Calculated properties

* K₂SrP₂O₇ (P2₁/c): r²SCAN energy above hull 0.0 meV/atom, cohesive energy 5.24 eV/atom, density 3.05 g/cm³
* TiVCP (P6₃mc): r²SCAN volume 11.7 Å³/atom
* TlCu2ZrF8 (C2/m): r²SCAN volume 16.1 Å³/atom
* NbMo₂ (Fmmm): r²SCAN interband ε2 (3 eV) 20, interband ε2 (5 eV) 19
* NbVFe4 (F-43m): r²SCAN shear modulus 82.1 GPa, Young's modulus 206 GPa, Poisson ratio 0.26, density 7.81 g/cm³, hydrostatic bulk modulus 142 GPa, universal anisotropy index 1.6
* Y₆ScSe₈ (Fm3̄m): r2SCAN+rVV10 colour CIELAB (L*) 43, colour CIELAB (a*) 23, colour CIELAB (b*) 12, colour CIELAB (C*) 26
* Ca₃USc₂P₆ (C2/m): r²SCAN mean Bader charge (Ca) 1.44 e, mean Bader charge (U) 1.82 e, mean Bader charge (Sc) 1.74 e, mean Bader charge (P) -1.60 e
* Zr₂BiSb (P6₃/mmc): r2SCAN+rVV10 states at the Fermi level 0.37 per eV per atom